## monoclinic NbV3Mo2Al2 in C2, No. 5
r2SCAN meta-GGA results
mean distance from V to its 14 nearest neighbours: 2.854 Å
mean distance from Nb to its 14 nearest neighbours: 2.856 Å

## Ti2VPt in Ama2
r2SCAN meta-GGA results
mean distance from V to its 14 nearest neighbours: 2.867 Å

## orthorhombic Hf2V3W4 in Immm, No. 71
r2SCAN meta-GGA results
mean distance from V to its 14 nearest neighbours: 2.940 Å

## orthorhombic Nb2V4MoMn in Cmmm, No. 65
r2SCAN meta-GGA results
mean distance from V to its 14 nearest neighbours: 2.830 Å